First-principles data

## Ti₄GaN₂S [P6̄m2, no. 187]
r2SCAN meta-GGA results
crystal density: 5.316 g/cc
average distance from each atom to its closest neighbor: 2.228 angstrom
a: 3.094 angstrom
c-axis lattice parameter: 12.10 angstrom
⟨d⟩ from the N site to its 6 NNs: 2.102 angstrom

## Sc₄SbS₄ [I4/m, no. 87]
r2SCAN meta-GGA results
crystal density: 3.723 g/cc
average distance from each atom to its closest neighbor: 2.622 angstrom
a: 8.590 angstrom
c-axis lattice parameter: 5.195 angstrom
⟨d⟩ from the Sb site to its 4 NNs: 2.802 angstrom

## KMgPCl6 [P312]
r2SCAN meta-GGA results
crystal density: 2.076 g/cc
average distance from each atom to its closest neighbor: 2.517 angstrom
a: 6.387 angstrom
c-axis lattice parameter: 6.953 angstrom
⟨d⟩ from the P site to its 6 NNs: 2.431 angstrom

## KGaF₃ [P1̄, no. 2]
r2SCAN meta-GGA results
crystal density: 3.198 g/cc
average distance from each atom to its closest neighbor: 1.992 angstrom
a: 4.432 angstrom
unit-cell parameter b: 6.398 angstrom
c-axis lattice parameter: 6.583 angstrom
avg. distance from K to its 8 NNs: 2.773 angstrom

## Sr2Li2SiGe [P4mm]
r2SCAN meta-GGA results
crystal density: 3.274 g/cc
average distance from each atom to its closest neighbor: 2.860 angstrom
a: 4.591 angstrom
c-axis lattice parameter: 6.976 angstrom
⟨d⟩ from the Li site to its 4 NNs: 2.688 angstrom

## Rh₂Cu₃ [I4/mmm, no. 139]
r2SCAN meta-GGA results
crystal density: 10.47 g/cc
average distance from each atom to its closest neighbor: 2.570 angstrom
a: 2.647 angstrom
c-axis lattice parameter: 17.94 angstrom
⟨d⟩ from the Cu site to its 12 NNs: 2.601 angstrom

## VSnSSe₃ [Cm, no. 8]
r²SCAN+D3(BJ) results
crystal density: 5.313 g/cc
average distance from each atom to its closest neighbor: 2.511 angstrom
a: 6.232 angstrom
unit-cell parameter b: 3.675 angstrom
c-axis lattice parameter: 11.97 angstrom
conventional unit-cell parameter β: 90.18 deg

## Pb₂ZnSn₂S₅ [R3̄m, no. 166]
r2SCAN meta-GGA results
crystal density: 6.184 g/cc
average distance from each atom to its closest neighbor: 2.838 angstrom
a: 4.046 angstrom
c-axis lattice parameter: 49.86 angstrom
⟨d⟩ from the Zn site to its 6 NNs: 2.673 angstrom

## IrRu [I4₁/amd, no. 141]
r2SCAN meta-GGA results
remark: doubtful: two programs disagree under PBEsol
crystal density: 17.58 g/cc

## PdAu [Cm, no. 8]
GGA-PBEsol results
crystal density: 15.99 g/cc
average distance from each atom to its closest neighbor: 2.789 angstrom
a: 19.13 angstrom
unit-cell parameter b: 2.807 angstrom
c-axis lattice parameter: 4.844 angstrom
conventional unit-cell parameter β: 104.3 deg

## Ta₄C [I4₁/amd, no. 141]
r2SCAN meta-GGA results
crystal density: 15.65 g/cc
average distance from each atom to its closest neighbor: 2.201 angstrom
a: 7.167 angstrom
c-axis lattice parameter: 6.079 angstrom
mean first-shell distance at the Ta site: 2.201 angstrom

## SnO₂ (tin dioxide) [P3₂21, no. 154]
GGA-PBEsol results
crystal density: 5.071 g/cc
average distance from each atom to its closest neighbor: 1.957 angstrom
a: 5.228 angstrom
c-axis lattice parameter: 6.256 angstrom
⟨d⟩ from the Sn site to its 4 NNs: 1.963 angstrom
measured: SnO2 (P42/mnm): density = 7 g/cm³ (288 to 298 K)

## Cu₂Rh₃Al₅ [P4/mmm, no. 123]
r2SCAN meta-GGA results
crystal density: 7.232 g/cc
average distance from each atom to its closest neighbor: 2.569 angstrom
a: 2.959 angstrom
c-axis lattice parameter: 14.97 angstrom
⟨d⟩ from the Cu site to its 8 NNs: 2.565 angstrom

## ZnPdAu₆ [I4/mmm, no. 139]
r2SCAN meta-GGA results
crystal density: 16.79 g/cc
average distance from each atom to its closest neighbor: 2.820 angstrom
a: 4.038 angstrom
c-axis lattice parameter: 16.42 angstrom
⟨d⟩ from the Zn site to its 12 NNs: 2.823 angstrom

## Sn₅MgS₄Te₂ [P3m1, no. 156]
GGA-PBEsol results
crystal density: 4.252 g/cc
average distance from each atom to its closest neighbor: 2.766 angstrom
a: 4.689 angstrom
⟨d⟩ from the Sn site to its 4 NNs: 2.859 angstrom

## La₂Ge₂S₃OCl₂ [Pm, no. 6]
GGA-PBEsol results
crystal density: 3.573 g/cc
average distance from each atom to its closest neighbor: 2.488 angstrom
a: 6.978 angstrom
unit-cell parameter b: 3.936 angstrom
c-axis lattice parameter: 10.63 angstrom
conventional unit-cell parameter β: 105.3 deg

## PbGeS₂ [Amm2, no. 38]
r²SCAN+rVV10 results
crystal density: 6.327 g/cc
average distance from each atom to its closest neighbor: 2.559 angstrom
a: 4.052 angstrom
unit-cell parameter b: 3.983 angstrom
c-axis lattice parameter: 11.19 angstrom
mean first-shell distance at the Ge site: 2.288 angstrom

## Cs₂RhClBr₅ [I4mm, no. 107]
GGA-PBEsol results
crystal density: 4.692 g/cc
average distance from each atom to its closest neighbor: 2.697 angstrom
a: 7.264 angstrom
c-axis lattice parameter: 10.78 angstrom
⟨d⟩ from the Rh site to its 6 NNs: 2.443 angstrom

## SrZnSO₅ [C2/c, no. 15]
HSE06 hybrid DFT results
crystal density: 4.987 g/cc
average distance from each atom to its closest neighbor: 1.790 angstrom
a: 6.242 angstrom
unit-cell parameter b: 8.949 angstrom
c-axis lattice parameter: 6.730 angstrom
conventional unit-cell parameter β: 110.1 deg

## Rh₂PdGa [I4/mmm, no. 139]
r2SCAN meta-GGA results
crystal density: 11.28 g/cc
average distance from each atom to its closest neighbor: 2.675 angstrom
a: 3.946 angstrom
c-axis lattice parameter: 7.225 angstrom
⟨d⟩ from the Ga site to its 12 NNs: 2.713 angstrom

## ordered WTe₀.₂₅Se₁.₇₅ [Cm, no. 8]
r²SCAN+rVV10 results
crystal density: 9.188 g/cc
average distance from each atom to its closest neighbor: 2.546 angstrom
a: 27.31 angstrom
unit-cell parameter b: 3.329 angstrom
c-axis lattice parameter: 5.760 angstrom
conventional unit-cell parameter β: 102.1 deg

## ZrPd₂Al [Immm, no. 71]
r2SCAN meta-GGA results
crystal density: 8.288 g/cc
average distance from each atom to its closest neighbor: 2.719 angstrom
avg. distance from Pd to its 8 NNs: 2.784 angstrom

## Mg4Rh4PbSi3 [I4mm]
r2SCAN meta-GGA results
crystal density: 6.393 g/cc
average distance from each atom to its closest neighbor: 2.578 angstrom
a: 5.758 angstrom
c-axis lattice parameter: 12.54 angstrom
mean first-shell distance at the Mg site: 2.884 angstrom

## AgLaF₄ [P4/mmm, no. 123]
r2SCAN meta-GGA results
crystal density: 5.631 g/cc
average distance from each atom to its closest neighbor: 2.450 angstrom
a: 4.064 angstrom
c-axis lattice parameter: 5.765 angstrom
⟨d⟩ from the La site to its 8 NNs: 2.428 angstrom

## K₂NaP [F4̄3m, no. 216]
HSE06 hybrid DFT results
crystal density: 2.021 g/cc
average distance from each atom to its closest neighbor: 3.279 angstrom
a: 7.573 angstrom
⟨d⟩ from the P site to its 8 NNs: 3.279 angstrom

## Y4AsN3 [Pm-3m]
r2SCAN meta-GGA results
crystal density: 5.634 g/cc
average distance from each atom to its closest neighbor: 2.592 angstrom
a: 5.184 angstrom
avg. distance from N to its 6 NNs: 2.592 angstrom
avg. distance from As to its 6 NNs: 2.592 angstrom

## ordered CdTe₀.₂₅Se₀.₇₅ [P4̄3m, no. 215]
r2SCAN meta-GGA results
crystal density: 5.554 g/cc
average distance from each atom to its closest neighbor: 2.689 angstrom
a: 6.244 angstrom
avg. distance from Te to its 4 NNs: 2.797 angstrom
avg. distance from Se to its 4 NNs: 2.674 angstrom

## Zr3Nb3Ir2 [R32]
r2SCAN meta-GGA results
crystal density: 10.62 g/cc
average distance from each atom to its closest neighbor: 2.705 angstrom
a: 7.459 angstrom
c-axis lattice parameter: 9.117 angstrom
⟨d⟩ from the Zr site to its 14 NNs: 3.066 angstrom

## Au3Zn2 [I4/mmm]
r2SCAN meta-GGA results
crystal density: 14.97 g/cc
average distance from each atom to its closest neighbor: 2.699 angstrom
a: 3.034 angstrom
c-axis lattice parameter: 17.39 angstrom
⟨d⟩ from the Zn site to its 12 NNs: 2.820 angstrom

## ordered YSi₀.₅Ge₁.₅ [C222₁, no. 20]
r2SCAN meta-GGA results
crystal density: 5.558 g/cc
average distance from each atom to its closest neighbor: 2.640 angstrom
a: 5.595 angstrom
unit-cell parameter b: 16.16 angstrom
c-axis lattice parameter: 5.599 angstrom
avg. distance from Si to its 3 NNs: 2.439 angstrom

## Ag₃Al₂GaS₆ [P31m, no. 157]
HSE06 hybrid DFT results
crystal density: 4.761 g/cc
average distance from each atom to its closest neighbor: 2.417 angstrom
a: 6.130 angstrom
c-axis lattice parameter: 6.856 angstrom
avg. distance from Al to its 6 NNs: 2.422 angstrom
avg. distance from Ga to its 6 NNs: 2.461 angstrom

## Ti₂PdAg [P4/mmm, no. 123]
r2SCAN meta-GGA results
crystal density: 8.025 g/cc
average distance from each atom to its closest neighbor: 2.771 angstrom
a: 2.800 angstrom
c-axis lattice parameter: 8.184 angstrom
⟨d⟩ from the Ti site to its 14 NNs: 2.985 angstrom